Calculated properties

Calculations on the Hf_{Al}-Vac_{Al} complex in theta-Al2O3 (space group No. 12) (charge -1, spin 1/2, on the Al site with 4 O at a mean 1.77 Å and the Al site with 6 O at a mean 1.93 Å, about Cs symmetry, nucleus: Al with 6 O at 1.80 to 2.08 Å, part of the defect, 6.32 Å from the atom with the most spin) with DD-PBE0 on HSE06 geometries yield a ²⁷Al C_Q of -11.1 MHz and a spin density integrated over the atom's Voronoi cell of 0.000 electrons. Calculations on the Sc_{Al}-N_{i} complex in wurtzite AlN (charge +1, spin 1, about Cs symmetry, nucleus: Al with 4 N at 1.83 to 1.86 Å, 1.83 Å from the atom with the most spin) with r2SCAN on HSE06 geometries yield a ²⁷Al C_Q of 10.8 MHz and a spin density integrated over the atom's Voronoi cell of 0.029 electrons.